formula & space group & functional & average volume per atom [Å^3/atom] \\
\hline
Ba₃ScPt₂Zn₂O₃ & P4/nmm, No. 129 & r2SCAN & 20.2 \\
Ba₂SrIn₂O₆ & C2/c, No. 15 & HSE06 & 16.0 \\